First-principles data

monoclinic Sn2SiS4 (P21/c), Au_Sn (3-fold site), 1 in 8 by r2SCAN+rVV10 -> total spin magnetic moment of the cell 1 Bohr magnetons, largest local magnetic moment (spin contribution) 0.271 Bohr magnetons
tetragonal TiSiO4 (I-4), Ag_Si, 1 in 4 by optB88-vdW -> total spin magnetic moment of the cell 0.999 Bohr magnetons, largest local magnetic moment (spin contribution) 0.136 Bohr magnetons